First-principles data

PBEsol+SOC run on TaW2Ti2 (space group I4/mmm) finished: density of states N(E) averaged over approximately EF ± 0.2 eV = 1.314 states/eV per atom
HSE06 hybrid DFT run on CuAg (space group Pmmn) finished: density of states N(E) averaged over approximately EF ± 0.2 eV = 0.237 states/eV per atom, mean carrier speed at the Fermi energy = 14.47 10⁵ m/s